Calculated properties

amorphous In-Zn oxide (In:Zn = 5:1), O atom (neighbours In at 2.09 Å (which has 5 O), In at 2.19 Å (5 O), In at 2.25 Å (6 O)), defect-free, quenched sample 5; HSE06 ΔSCF on r2SCAN geometries (remark: not checked against measurements; a learned potential made the glass); O 1s core-level binding energy shift relative to the O average in the defect-free film -0.37 eV
amorphous Ga-Zn oxide (Ga:Zn = 1:2), O atom (neighbours Ga at 1.91 Å (which has 4 O), Zn at 2.00 Å (4 O), Zn at 2.00 Å (4 O), Zn at 2.04 Å (4 O)), defect-free, quenched sample 5; HSE06 ΔSCF on r2SCAN geometries (remark: not checked against measurements; a learned potential made the glass); O 1s core-level binding energy shift relative to the O average in the defect-free film 0.35 eV